Computed values

AsTe [Fm-3m], -0.5% biaxial strain in the (111) plane | GGA-PBEsol (remark: doubtful) | density of states within about 0.2 eV of the Fermi energy 0.535 states/eV per atom | average electron speed at the Fermi level 14.81 10⁵ m/s
trigonal MoSSe [P3m1, #156] | HSE06@PBE | theoretical lowest direct band-gap energy E_dir 1.415 eV
Zn2GaIn3O8 [R-3m] | GGA-PBEsol | second-order elastic constant C33 260.9 GPa | second-order elastic constant C44 59.26 GPa | VRH Poisson's ratio 0.319 | aggregate compressional wave velocity V_P 6.051 km/s | polycrystalline transverse sound velocity 3.117 km/s | Debye temperature from elastic constants 451.9 K
YTiO3 [P63/mmc] | r2SCAN meta-GGA | theoretical E_gap 0.00 eV; vs expt.: YTiO3 (phase not stated): band gap = 1.0 eV (Mott insulating phase, approximate)
orthorhombic RbNb₂O₅ [Cmmm, #65] | SevenNet-0 (machine-learned potential) | largest normal-mode wavenumber at the simulation cell's Brillouin-zone center 431.8 cm^-1
orthorhombic MgPbZr₂S₆ [Pmm2, #25], (100) in-plane biaxial strain of +1%, no out-of-plane cell relaxation | GGA-PBEsol | mean NN distance 2.444 Å | shortest Zr–neighbor distance in the first coordination shell 2.320 Å | largest Zr–ligand distance in the first coordination shell 2.725 Å
rock-salt InN [Fm-3m] | GGA-PBE | arithmetic mean of the Voigt and Reuss shear moduli 95.15 GPa | Young's modulus E in the Hill approximation 238.0 GPa | second-order elastic constant C11 251.6 GPa | second-order elastic constant C12 113.0 GPa | second-order elastic constant C44 117.6 GPa | VRH Poisson's ratio 0.251
Zn2SSe [P3m1], +1% uniaxial strain along [0001] | Stillinger-Weber (force field) | V/N 21.4 A^3/atom
monoclinic B₄N₃P [Cm, #8], sheared by +2.4% between the [010] and [100] axes | MACE-MPA-0 (machine-learned potential) | ΔE vs. the undeformed cell 1.728 meV per atom | shear stress component 3.082 GPa
tetragonal FePd₂PtNi₄ [P4mm, #99] | MACE-MPA-0 (machine-learned potential) | heat of formation -0.05 eV per atom
α-PbO2-type GeO2 [Pbcn] | GGA-PBE | unit-cell parameter a 4.375 Å | b lattice parameter 5.411 Å | c lattice constant 4.840 Å | calculated density 6.064 g/cm^3 | mean NN distance 1.899 Å | minimum Ge–neighbor distance d_min 1.899 Å; vs expt.: GeO2 (amorphous): density = 3.64 g/cm³
monoclinic ordered Ge₁.₅Si₁.₅N₄ [C2, #5] | PET-OMat-S (machine-learned potential) | wavenumber of the lowest-lying optical phonon at the Brillouin zone centre (negative if imaginary) 179.8 cm^-1